Relaxed structures from a DFT study of these cases:
- H2 adsorbed on amorphous TiO2 with 4.1 OH per nm², carrying the product of O-H* + Mo(cht)(CO)3 → O-Mo(CO)3(cht·H)*
- the reaction Mo(CO)3(cht·H)* + H2 → Mo(CO)2(cht·H)(H2)* + CO on amorphous TiO2 with 4.1 OH per nm², carrying the product of O-H* + Mo(cht)(CO)3 → O-Mo(CO)3(cht·H)*
- the reaction Mo(CO)3(cht·H)* + H2 → MoH(CO)3(cht·H)* + H* (with that H on an atom that held the fragment) on amorphous TiO2 with 4.1 OH per nm², carrying the product of O-H* + Mo(cht)(CO)3 → O-Mo(CO)3(cht·H)*
- the reaction Mo(CO)3(cht·H)* + H2 → MoH(CO)3* + cht·H2 on amorphous TiO2 with 4.1 OH per nm², carrying the product of O-H* + Mo(cht)(CO)3 → O-Mo(CO)3(cht·H)*

They can include metastable forms and reference structures, such as a clean host or a free molecule. Learned potentials proposed many of the starting structures, and made any amorphous part.

A slab (C10H14MoO78Ti36), relaxed in r2SCAN+rVV10 with the first 47 atoms held:
139
Lattice="13 0 0 -6.5 11.2583 0 0 0 30" pbc="T T F"
O 7.145 3.862 6
O -3.152 5.491 6.403
O 4.19 3.112 6.476
O 3.922 0.177 6.751
Ti 8.773 4.061 6.781
O -2.293 8.465 6.923
O 9.6 2.466 7.042
Ti 5.65 3.967 7.07
Ti -2.344 6.75 7.475
Ti 3.905 1.723 7.724
O 5.365 5.664 7.66
Ti -2.189 10.043 7.885
O -0.652 6.258 7.987
Ti 9.406 1.253 8.396
O 8.118 4.448 8.43
O 4.618 8.38 8.356
O 4.009 11.092 8.418
O 5.609 2.754 8.466
O 7.615 0.843 8.588
O 2.293 1.978 8.579
O -0.467 9.516 8.633
O -3.709 9.711 8.83
Ti 5.281 6.845 9.042
O 4.681 0.531 9.054
O -3.212 6.684 9.059
O 7.301 7.459 9.077
O 1.489 4.777 9.332
O 6.505 10.214 9.357
Ti 4.756 9.804 9.48
Ti 6.247 1.338 9.596
Ti 8.244 5.801 9.605
Ti 0.101 5.889 9.558
Ti -5.105 9.102 9.731
O 9.809 2.031 9.945
O 3.756 6.204 9.909
Ti 1.299 1.832 10.098
Ti 0.307 9.35 10.187
O 2.165 9.78 10.227
O -0.526 1.768 10.281
O 6.402 5.481 10.282
O 0.693 7.411 10.531
Ti 2.87 4.807 10.566
O -1.097 5.112 10.661
O 4.293 3.589 10.766
O 5.373 8.192 10.752
O -0.17 11.157 10.923
O 1.778 0.325 10.963
O 6.786 2.574 11.06
Ti 10.988 1.427 11.197
O 8.903 5.04 11.156
O 1.805 3.08 11.348
O -1.374 8.981 11.308
O 4.392 10.728 11.272
Ti 5.81 4.256 11.439
O -4.408 8.738 11.426
Ti -2.452 4.953 11.837
Ti 2.665 10.14 11.954
O 10.707 3.058 12.15
O 1.968 5.52 12.105
O 8.772 0.729 12.15
O 4.686 5.597 12.348
Ti 1.519 7.303 12.285
Ti -2.863 8.576 12.319
Ti 5.072 7.512 12.37
O 3.133 8.144 12.353
O 0.94 9.35 12.425
O -2.443 6.77 12.522
Ti 2.154 0.086 12.735
Ti 7.45 1.848 12.669
Ti -0.741 10.396 12.657
O -2.706 10.579 12.75
O 6.786 6.982 13.026
O 11.937 1.193 13.09
Ti 1.881 3.392 13.219
O 6.345 3.897 13.295
O 6.253 0.756 13.457
O 5.464 8.989 13.482
O 2.177 1.645 13.598
O -5.574 10.341 13.629
O -2.202 4.757 13.788
O 0.46 6.899 13.812
Ti -1.446 3.01 13.881
Ti 5.43 10.816 13.921
O 0.276 3.676 13.967
H 0.268 5.958 13.957
Ti 7.316 8.357 14.047
O 3.501 10.532 14.005
O 8.387 2.617 14.112
O -3.771 8.197 14.053
O -1.094 9.217 14.067
O 3.249 4.033 14.244
Ti 4.765 4.988 14.177
Ti -2.92 6.448 14.419
O 4.32 6.704 14.63
H 7.082 0.38 15.002
Ti 7.487 4.186 15.015
O 8.528 5.634 14.999
Ti -0.293 8.224 15.342
O 1.441 8.911 15.309
O 10.787 2.436 15.382
O 7.854 0.37 15.597
O 5.881 4.701 15.641
O -1.659 6.873 15.552
Ti 2.723 10.09 15.621
O 6.738 8.119 15.733
O 5.794 11.129 15.674
Ti 9.049 1.902 15.785
Ti 4.984 7.561 16.141
H 6.212 10.389 16.141
O 3.974 9.04 16.429
O 8.145 3.229 16.522
O 1.089 6.408 16.547
O 9.826 0.399 16.826
H 10.798 0.389 16.842
H 3.549 3.529 16.815
O -0.695 8.969 16.96
C 1.937 6.308 17.325
H 5.74 2.964 17.448
H -1.496 8.681 17.407
O 4.777 6.584 17.56
C 3.769 3.638 17.872
C 5.167 3.279 18.317
H 6.258 5.128 18.307
H 1.691 3.456 18.365
C 2.695 3.642 18.736
Mo 3.201 5.952 18.802
H 5.081 2.415 18.983
C 5.939 4.374 19.031
H 6.86 3.964 19.466
C 3.528 7.82 19.494
C 1.492 6.324 19.726
O 3.735 8.86 19.916
C 2.803 4.094 20.085
C 5.173 5.035 20.124
O 0.489 6.613 20.21
H 1.933 3.987 20.722
C 3.953 4.71 20.688
H 5.757 5.74 20.711
H 3.741 5.156 21.656

A slab (C10H16MoO78Ti36), relaxed in r2SCAN+rVV10 with the first 47 atoms held:
141
Lattice="13 0 0 -6.5 11.2583 0 0 0 30" pbc="T T F"
O 7.145 3.862 6
O -3.152 5.491 6.403
O 4.19 3.112 6.476
O 3.922 0.177 6.751
Ti 8.773 4.061 6.781
O -2.293 8.465 6.923
O 9.6 2.466 7.042
Ti 5.65 3.967 7.07
Ti -2.344 6.75 7.475
Ti 3.905 1.723 7.724
O 5.365 5.664 7.66
Ti -2.189 10.043 7.885
O -0.652 6.258 7.987
Ti 9.406 1.253 8.396
O 8.118 4.448 8.43
O 4.618 8.38 8.356
O 4.009 11.092 8.418
O 5.609 2.754 8.466
O 7.615 0.843 8.588
O 2.293 1.978 8.579
O -0.467 9.516 8.633
O -3.709 9.711 8.83
Ti 5.281 6.845 9.042
O 4.681 0.531 9.054
O -3.212 6.684 9.059
O 7.301 7.459 9.077
O 1.489 4.777 9.332
O 6.505 10.214 9.357
Ti 4.756 9.804 9.48
Ti 6.247 1.338 9.596
Ti 8.244 5.801 9.605
Ti 0.101 5.889 9.558
Ti -5.105 9.102 9.731
O 9.809 2.031 9.945
O 3.756 6.204 9.909
Ti 1.299 1.832 10.098
Ti 0.307 9.35 10.187
O 2.165 9.78 10.227
O -0.526 1.768 10.281
O 6.402 5.481 10.282
O 0.693 7.411 10.531
Ti 2.87 4.807 10.566
O -1.097 5.112 10.661
O 4.293 3.589 10.766
O 5.373 8.192 10.752
O -0.17 11.157 10.923
O 1.778 0.325 10.963
O 6.785 2.58 11.056
Ti 10.987 1.424 11.196
O 8.902 5.038 11.154
O 1.804 3.079 11.347
O -1.362 8.976 11.335
O 4.394 10.725 11.271
Ti 5.809 4.259 11.442
O -4.427 8.725 11.425
Ti -2.45 4.945 11.834
Ti 2.665 10.145 11.957
O 8.774 0.728 12.148
O 1.967 5.52 12.103
O 10.707 3.052 12.151
Ti 1.525 7.305 12.282
Ti -2.881 8.564 12.302
O 4.69 5.609 12.358
Ti 5.075 7.521 12.369
O 3.142 8.141 12.358
O 0.95 9.347 12.432
O -2.443 6.766 12.511
Ti 2.162 0.083 12.736
Ti 7.445 1.85 12.664
Ti -0.738 10.387 12.677
O -2.707 10.546 12.769
O 6.793 6.979 13.026
O 11.941 1.188 13.086
Ti 1.885 3.386 13.215
O 6.345 3.894 13.298
O 6.245 0.769 13.45
O 5.478 8.988 13.486
O 2.202 1.639 13.603
O -5.564 10.341 13.626
O -2.177 4.759 13.78
O 0.456 6.914 13.805
Ti -1.44 3.006 13.881
Ti 5.434 10.817 13.926
O 0.286 3.658 13.981
H 0.28 5.972 13.965
O -3.754 8.198 14.042
Ti 7.326 8.352 14.04
O 3.506 10.528 14.01
O 8.389 2.612 14.105
O 3.256 4.036 14.215
Ti 4.768 4.998 14.183
O -1.008 9.295 14.155
Ti -2.906 6.445 14.412
O 4.323 6.696 14.686
H 7.097 0.346 14.992
Ti 7.494 4.182 15.013
O 8.549 5.618 14.993
O 10.783 2.441 15.377
Ti -0.249 8.209 15.377
O 1.509 8.843 15.394
O -1.652 6.883 15.539
O 7.87 0.34 15.585
O 5.898 4.731 15.641
Ti 2.761 10.071 15.643
O 6.777 8.086 15.732
O 5.825 11.175 15.664
Ti 9.047 1.888 15.773
H 3.408 2.336 16.193
Ti 5.041 7.537 16.183
H 6.204 10.431 16.158
O 4.108 9.073 16.372
O 8.136 3.208 16.515
O 1.032 6.222 16.501
O 9.854 0.403 16.815
H 10.826 0.416 16.81
H 1.596 3.516 17.005
O -0.66 8.877 17.024
H 5.58 2.25 17.065
C 3.543 2.813 17.16
C 1.825 6.262 17.348
H -1.475 8.579 17.437
C 2.482 3.493 17.632
O 4.841 6.673 17.702
C 4.862 2.581 17.819
H 5.582 4.616 17.841
H 4.763 1.739 18.518
C 5.467 3.781 18.547
O 1.976 9.336 18.506
C 2.421 8.277 18.578
Mo 3.09 6.442 18.79
H 6.484 3.53 18.858
C 2.327 4.143 18.922
H 1.312 4.13 19.303
C 4.707 4.229 19.736
C 3.35 4.261 19.924
H 4.856 6.997 20.075
C 1.69 6.555 20.186
H 4.281 7.31 20.46
H 5.299 4.499 20.607
H 2.999 4.473 20.928
O 0.891 6.669 21.01

A slab (C10H16MoO78Ti36), relaxed in r2SCAN+rVV10 with the first 47 atoms held:
141
Lattice="13 0 0 -6.5 11.2583 0 0 0 30" pbc="T T F"
O 7.145 3.862 6
O -3.152 5.491 6.403
O 4.19 3.112 6.476
O 3.922 0.177 6.751
Ti 8.773 4.061 6.781
O -2.293 8.465 6.923
O 9.6 2.466 7.042
Ti 5.65 3.967 7.07
Ti -2.344 6.75 7.475
Ti 3.905 1.723 7.724
O 5.365 5.664 7.66
Ti -2.189 10.043 7.885
O -0.652 6.258 7.987
Ti 9.406 1.253 8.396
O 8.118 4.448 8.43
O 4.618 8.38 8.356
O 4.009 11.092 8.418
O 5.609 2.754 8.466
O 7.615 0.843 8.588
O 2.293 1.978 8.579
O -0.467 9.516 8.633
O -3.709 9.711 8.83
Ti 5.281 6.845 9.042
O 4.681 0.531 9.054
O -3.212 6.684 9.059
O 7.301 7.459 9.077
O 1.489 4.777 9.332
O 6.505 10.214 9.357
Ti 4.756 9.804 9.48
Ti 6.247 1.338 9.596
Ti 8.244 5.801 9.605
Ti 0.101 5.889 9.558
Ti -5.105 9.102 9.731
O 9.809 2.031 9.945
O 3.756 6.204 9.909
Ti 1.299 1.832 10.098
Ti 0.307 9.35 10.187
O 2.165 9.78 10.227
O -0.526 1.768 10.281
O 6.402 5.481 10.282
O 0.693 7.411 10.531
Ti 2.87 4.807 10.566
O -1.097 5.112 10.661
O 4.293 3.589 10.766
O 5.373 8.192 10.752
O -0.17 11.157 10.923
O 1.778 0.325 10.963
O 6.786 2.568 11.058
Ti 10.988 1.427 11.198
O 8.904 5.042 11.157
O 1.804 3.081 11.344
O -1.38 8.985 11.281
O 4.387 10.728 11.275
Ti 5.813 4.254 11.438
O -4.388 8.748 11.428
Ti -2.451 4.952 11.839
Ti 2.659 10.146 11.959
O 10.709 3.058 12.149
O 1.957 5.52 12.1
O 8.762 0.734 12.155
Ti 1.514 7.301 12.297
Ti -2.838 8.58 12.329
O 4.691 5.587 12.352
Ti 5.073 7.503 12.368
O 3.124 8.134 12.358
O 0.933 9.362 12.437
O -2.434 6.768 12.531
Ti -0.75 10.431 12.623
Ti 2.144 0.087 12.732
Ti 7.448 1.866 12.681
O -2.703 10.612 12.727
O 6.791 6.986 13.012
O 11.916 1.185 13.094
Ti 1.868 3.392 13.213
O 6.367 3.884 13.288
O 6.249 0.762 13.459
O 5.449 8.982 13.478
O 2.153 1.644 13.598
O -5.587 10.339 13.62
O -2.218 4.75 13.794
Ti -1.453 3.002 13.887
O 0.504 6.901 13.87
Ti 5.409 10.803 13.923
O 0.263 3.679 13.968
H 0.225 5.975 13.955
Ti 7.319 8.365 14.032
O -1.163 9.174 13.975
O 3.473 10.504 14.011
O 8.395 2.608 14.129
O -3.772 8.187 14.062
O 3.245 4.029 14.217
Ti 4.775 4.966 14.181
Ti -2.924 6.441 14.428
O 4.351 6.673 14.646
H 7.072 0.386 15.013
Ti 7.499 4.168 15.039
O 8.528 5.633 15.017
Ti -0.378 8.284 15.316
O 10.791 2.418 15.389
O 1.388 8.863 15.425
O 7.849 0.358 15.599
O 5.881 4.645 15.647
O -1.632 6.859 15.551
Ti 2.699 10.062 15.634
O 6.747 8.15 15.719
O 5.788 11.121 15.668
Ti 9.057 1.883 15.799
H 1.806 5.882 16.142
Ti 5.005 7.572 16.147
H 6.244 10.405 16.138
O 3.97 9.043 16.429
O 8.174 3.22 16.538
H 2.466 3.676 16.586
O 9.82 0.365 16.827
H 10.792 0.343 16.851
O -0.87 9.111 16.867
C 2.133 5.688 17.161
H -1.735 8.932 17.247
C 2.466 4.27 17.501
H 4.616 4.441 17.601
O 4.97 6.649 17.6
H 1.838 7.7 17.641
C 2.155 6.731 18.01
H 1.663 3.867 18.133
C 3.805 4.047 18.218
H 3.979 2.969 18.293
H 6.73 5.96 19.107
O 6.94 9.266 19.14
C 6.268 8.36 19.343
C 2.513 6.694 19.405
C 3.844 4.588 19.619
H 6.416 5.407 19.571
Mo 4.999 6.851 19.687
H 2.002 7.438 20.007
C 3.04 5.59 20.141
H 4.304 3.938 20.358
C 4.137 8.341 20.632
H 2.929 5.633 21.219
O 3.717 9.23 21.233
C 5.449 6.518 21.576
O 5.713 6.305 22.678

A slab (C10H14MoO78Ti36), relaxed in r2SCAN+rVV10 with the first 47 atoms held:
139
Lattice="13 0 0 -6.5 11.2583 0 0 0 30" pbc="T T F"
O 7.145 3.862 6
O -3.152 5.491 6.403
O 4.19 3.112 6.476
O 3.922 0.177 6.751
Ti 8.773 4.061 6.781
O -2.293 8.465 6.923
O 9.6 2.466 7.042
Ti 5.65 3.967 7.07
Ti -2.344 6.75 7.476
Ti 3.905 1.723 7.724
O 5.365 5.664 7.66
Ti -2.189 10.043 7.885
O -0.652 6.258 7.987
Ti 9.406 1.253 8.396
O 8.118 4.448 8.43
O 4.618 8.38 8.356
O 4.009 11.092 8.418
O 5.609 2.754 8.466
O 7.615 0.843 8.588
O 2.293 1.978 8.579
O -0.467 9.516 8.633
O -3.709 9.711 8.83
Ti 5.281 6.845 9.042
O 4.681 0.531 9.054
O -3.212 6.684 9.059
O 7.301 7.459 9.077
O 1.489 4.777 9.332
O 6.505 10.214 9.358
Ti 4.756 9.804 9.48
Ti 6.247 1.338 9.596
Ti 8.244 5.801 9.605
Ti 0.102 5.889 9.558
Ti -5.104 9.102 9.731
O 9.808 2.031 9.946
O 3.756 6.204 9.909
Ti 1.299 1.832 10.098
Ti 0.307 9.35 10.187
O 2.165 9.78 10.227
O -0.526 1.768 10.281
O 6.402 5.481 10.282
O 0.693 7.411 10.531
Ti 2.87 4.807 10.566
O -1.097 5.112 10.661
O 4.293 3.589 10.766
O 5.373 8.192 10.752
O -0.17 11.157 10.923
O 1.778 0.325 10.963
O 6.784 2.581 11.06
Ti 10.987 1.424 11.196
O 8.903 5.038 11.154
O 1.805 3.08 11.346
O -1.362 8.975 11.335
O 4.395 10.725 11.271
Ti 5.808 4.259 11.443
O -4.43 8.727 11.425
Ti -2.45 4.946 11.834
Ti 2.667 10.14 11.956
O 8.778 0.725 12.149
O 1.968 5.519 12.103
O 10.706 3.053 12.153
Ti 1.521 7.303 12.284
Ti -2.881 8.564 12.298
O 4.686 5.608 12.36
Ti 5.071 7.52 12.366
O 3.141 8.138 12.358
O 0.953 9.343 12.43
O -2.447 6.766 12.509
Ti 2.166 0.082 12.736
Ti 7.447 1.839 12.662
Ti -0.735 10.377 12.686
O -2.706 10.54 12.774
O 6.793 6.979 13.018
O 11.942 1.189 13.085
Ti 1.888 3.388 13.214
O 6.333 3.899 13.307
O 6.247 0.762 13.454
O 5.48 8.989 13.478
O 2.209 1.641 13.597
O -5.565 10.343 13.624
O -2.172 4.764 13.783
O 0.448 6.913 13.801
Ti -1.439 3.01 13.88
Ti 5.437 10.819 13.922
O 0.289 3.657 13.976
H 0.28 5.97 13.963
O -3.762 8.201 14.036
Ti 7.322 8.351 14.03
O 3.508 10.524 14.007
O 8.381 2.61 14.105
O 3.254 4.04 14.226
Ti 4.771 4.994 14.184
O -0.991 9.286 14.157
Ti -2.917 6.448 14.409
O 4.331 6.703 14.68
H 7.099 0.339 14.992
Ti 7.487 4.179 15.018
O 8.538 5.616 14.985
O 10.782 2.438 15.373
Ti -0.248 8.201 15.405
O 1.516 8.841 15.402
O -1.689 6.914 15.547
O 7.875 0.335 15.582
Ti 2.766 10.069 15.639
O 5.893 4.735 15.652
O 6.769 8.073 15.725
O 5.826 11.177 15.661
Ti 9.049 1.886 15.77
H 3.75 2.614 16.227
Ti 5.043 7.532 16.174
H 6.198 10.435 16.16
O 4.131 9.069 16.358
O 8.144 3.209 16.515
O 0.829 6.307 16.513
O 9.852 0.397 16.815
H 10.825 0.413 16.818
O -0.665 8.929 17.022
H 1.825 3.549 17.112
H 5.838 2.327 17.251
C 3.819 2.965 17.252
C 1.682 6.261 17.311
H -1.491 8.671 17.441
O 4.848 6.644 17.715
C 2.698 3.522 17.758
C 5.099 2.689 17.966
H 5.906 4.694 18.022
C 2.557 8.125 18.547
O 2.155 9.203 18.548
Mo 3.098 6.232 18.58
H 4.931 1.867 18.675
C 5.703 3.872 18.721
H 6.682 3.578 19.111
C 2.485 4.047 19.093
H 1.487 3.916 19.495
C 4.885 4.359 19.86
C 3.535 4.272 20.061
C 1.846 6.442 20.12
H 5.448 4.762 20.698
O 1.167 6.605 21.033
H 3.183 4.533 21.054

A slab (C10H16MoO78Ti36), relaxed in r2SCAN+rVV10 with the first 47 atoms held:
141
Lattice="13 0 0 -6.5 11.2583 0 0 0 30" pbc="T T F"
O 7.145 3.862 6
O -3.152 5.491 6.403
O 4.19 3.112 6.476
O 3.922 0.177 6.751
Ti 8.773 4.061 6.781
O -2.293 8.465 6.923
O 9.6 2.466 7.042
Ti 5.65 3.967 7.07
Ti -2.344 6.75 7.476
Ti 3.905 1.723 7.724
O 5.365 5.664 7.66
Ti -2.189 10.043 7.885
O -0.652 6.258 7.987
Ti 9.406 1.253 8.396
O 8.118 4.448 8.43
O 4.618 8.38 8.356
O 4.009 11.092 8.418
O 5.609 2.754 8.466
O 7.615 0.843 8.588
O 2.293 1.978 8.579
O -0.467 9.516 8.633
O -3.709 9.711 8.83
Ti 5.281 6.845 9.042
O 4.681 0.531 9.054
O -3.212 6.684 9.059
O 7.301 7.459 9.077
O 1.489 4.777 9.332
O 6.505 10.214 9.358
Ti 4.756 9.804 9.48
Ti 6.247 1.338 9.596
Ti 8.244 5.801 9.605
Ti 0.102 5.889 9.558
Ti -5.104 9.102 9.731
O 9.808 2.031 9.946
O 3.756 6.204 9.909
Ti 1.299 1.832 10.098
Ti 0.307 9.35 10.187
O 2.165 9.78 10.227
O -0.526 1.768 10.281
O 6.402 5.481 10.282
O 0.693 7.411 10.531
Ti 2.87 4.807 10.566
O -1.097 5.112 10.661
O 4.293 3.589 10.766
O 5.373 8.192 10.752
O -0.17 11.157 10.923
O 1.778 0.325 10.963
O 6.782 2.581 11.079
Ti 10.987 1.422 11.196
O 8.9 5.036 11.153
O 1.809 3.079 11.346
O -1.365 8.972 11.327
O 4.397 10.724 11.269
Ti 5.804 4.26 11.445
O -4.431 8.733 11.428
Ti -2.451 4.946 11.832
Ti 2.67 10.128 11.954
O 1.972 5.521 12.102
O 8.789 0.72 12.157
O 10.701 3.052 12.153
O 4.676 5.609 12.348
Ti 1.519 7.301 12.277
O 3.141 8.146 12.344
Ti -2.877 8.564 12.297
Ti 5.06 7.521 12.362
O 0.952 9.339 12.423
O -2.453 6.766 12.505
Ti 2.166 0.073 12.734
Ti 7.455 1.82 12.667
Ti -0.733 10.366 12.696
O -2.704 10.537 12.776
O 6.794 6.974 13.002
O 11.94 1.188 13.086
Ti 1.891 3.378 13.221
O 6.284 3.915 13.34
O 6.254 0.744 13.461
O 5.485 8.989 13.468
O 2.201 1.632 13.59
O -5.563 10.335 13.629
O -2.167 4.767 13.776
O 0.428 6.906 13.771
Ti -1.441 3.011 13.877
Ti 5.443 10.819 13.922
O 0.287 3.656 13.961
H 0.298 5.962 13.96
O -3.769 8.194 14.038
Ti 7.324 8.339 14.012
O 3.517 10.519 14.017
O 8.352 2.632 14.106
O -0.999 9.256 14.144
O 3.257 4.032 14.239
Ti 4.758 4.994 14.171
Ti -2.909 6.444 14.408
O 4.293 6.745 14.608
H 7.091 0.342 15.007
Ti 7.455 4.208 15.034
O 8.545 5.609 14.979
O 1.517 8.881 15.344
O 10.757 2.457 15.362
Ti -0.232 8.177 15.401
O -1.682 6.901 15.549
O 7.881 0.345 15.578
Ti 2.761 10.087 15.644
O 5.884 4.877 15.661
O 6.734 8.027 15.707
O 5.823 11.173 15.661
Ti 9.029 1.909 15.774
Ti 5.012 7.512 16.098
H 6.212 10.453 16.177
O 4.135 9.026 16.339
O 0.931 6.37 16.394
O 8.104 3.229 16.513
O 9.865 0.425 16.795
H 10.837 0.459 16.792
O -0.631 8.903 17.015
C 1.73 6.362 17.253
H -1.413 8.62 17.496
O 4.712 6.595 17.712
H 5.261 5.785 17.901
H 4.798 3.331 18.012
H 6.96 4.172 18.378
O 2.151 9.483 18.418
C 2.461 8.384 18.577
C 4.934 4.009 18.851
Mo 2.809 6.453 18.875
C 6.178 4.502 19.054
C 1.09 5.791 19.507
H 2.98 3.528 19.58
C 3.743 4.298 19.611
H 5.905 7.305 19.583
O 0.064 5.397 19.86
H 1.863 7.229 20.046
H 7.648 5.615 20.102
C 6.593 5.356 20.215
C 5.794 6.652 20.452
C 3.643 5.227 20.686
C 4.351 6.423 20.834
H 6.515 4.757 21.131
H 6.261 7.189 21.284
H 2.802 5.081 21.356
H 4 7.051 21.646

A slab (C10H16MoO78Ti36), relaxed in r2SCAN+rVV10 with the first 47 atoms held:
141
Lattice="13 0 0 -6.5 11.2583 0 0 0 30" pbc="T T F"
O 7.145 3.862 6
O -3.152 5.491 6.403
O 4.19 3.112 6.476
O 3.922 0.177 6.751
Ti 8.773 4.061 6.781
O -2.293 8.465 6.923
O 9.6 2.466 7.042
Ti 5.65 3.967 7.07
Ti -2.344 6.75 7.475
Ti 3.905 1.723 7.724
O 5.365 5.664 7.66
Ti -2.189 10.043 7.885
O -0.652 6.258 7.987
Ti 9.406 1.253 8.396
O 8.118 4.448 8.43
O 4.618 8.38 8.356
O 4.009 11.092 8.418
O 5.609 2.754 8.466
O 7.615 0.843 8.588
O 2.293 1.978 8.579
O -0.467 9.516 8.633
O -3.709 9.711 8.83
Ti 5.281 6.845 9.042
O 4.681 0.531 9.054
O -3.212 6.684 9.059
O 7.301 7.459 9.077
O 1.489 4.777 9.332
O 6.505 10.214 9.357
Ti 4.756 9.804 9.48
Ti 6.247 1.338 9.596
Ti 8.244 5.801 9.605
Ti 0.101 5.889 9.558
Ti -5.105 9.102 9.731
O 9.809 2.031 9.945
O 3.756 6.204 9.909
Ti 1.299 1.832 10.098
Ti 0.307 9.35 10.187
O 2.165 9.78 10.227
O -0.526 1.768 10.281
O 6.402 5.481 10.282
O 0.693 7.411 10.531
Ti 2.87 4.807 10.566
O -1.097 5.112 10.661
O 4.293 3.589 10.766
O 5.373 8.192 10.752
O -0.17 11.157 10.923
O 1.778 0.325 10.963
O 6.785 2.572 11.059
Ti 10.988 1.428 11.197
O 8.902 5.04 11.156
O 1.805 3.08 11.347
O -1.377 8.983 11.3
O 4.392 10.728 11.274
Ti 5.811 4.255 11.438
O -4.401 8.743 11.427
Ti -2.452 4.954 11.837
Ti 2.664 10.143 11.955
O 10.708 3.058 12.148
O 1.967 5.52 12.104
O 8.769 0.731 12.15
O 4.687 5.595 12.349
Ti 1.518 7.302 12.287
Ti -2.855 8.578 12.324
Ti 5.069 7.511 12.369
O 3.131 8.143 12.353
O 0.938 9.351 12.426
O -2.442 6.77 12.523
Ti 2.151 0.084 12.734
Ti 7.448 1.852 12.673
Ti -0.742 10.4 12.651
O -2.705 10.589 12.747
O 6.786 6.984 13.021
O 11.933 1.193 13.091
Ti 1.878 3.39 13.218
O 6.346 3.89 13.293
O 6.254 0.753 13.46
O 5.457 8.986 13.485
O 2.167 1.643 13.598
O -5.579 10.338 13.625
O -2.21 4.754 13.788
O 0.47 6.897 13.822
Ti -1.448 3.01 13.881
Ti 5.425 10.813 13.919
O 0.272 3.68 13.964
H 0.278 5.956 13.967
Ti 7.314 8.356 14.043
O -1.115 9.193 14.038
O 3.495 10.531 14.005
O 8.389 2.616 14.115
O -3.775 8.195 14.056
O 3.246 4.028 14.242
Ti 4.763 4.984 14.177
Ti -2.923 6.447 14.42
O 4.317 6.698 14.63
H 7.079 0.387 15.009
Ti 7.487 4.184 15.016
O 8.52 5.636 14.993
Ti -0.309 8.229 15.335
O 1.42 8.923 15.315
O 10.789 2.436 15.384
O 7.851 0.377 15.604
O 5.879 4.695 15.639
O -1.657 6.864 15.55
Ti 2.715 10.092 15.622
O 6.736 8.119 15.732
O 5.79 11.123 15.672
Ti 9.052 1.904 15.789
Ti 4.981 7.563 16.137
H 6.216 10.386 16.137
O 3.961 9.035 16.427
O 8.149 3.233 16.524
O 1.094 6.426 16.588
O 9.827 0.398 16.827
H 10.799 0.383 16.841
H 3.512 3.54 16.838
O -0.743 8.995 16.935
H 5.71 2.951 17.425
C 1.946 6.322 17.361
H -1.557 8.715 17.365
H 8.365 7.164 17.529
O 4.787 6.586 17.556
C 3.756 3.649 17.89
H 8.81 6.948 18.086
C 5.16 3.275 18.306
H 6.271 5.111 18.27
H 1.688 3.477 18.433
C 2.701 3.658 18.779
Mo 3.227 5.961 18.825
H 5.078 2.412 18.975
C 5.957 4.362 19.002
H 6.884 3.943 19.417
C 3.579 7.827 19.512
C 1.537 6.345 19.776
O 3.801 8.865 19.933
C 2.843 4.11 20.124
C 5.222 5.032 20.108
O 0.546 6.64 20.282
C 4.012 4.72 20.7
H 5.824 5.735 20.679
H 1.988 4.013 20.781
H 3.824 5.171 21.669
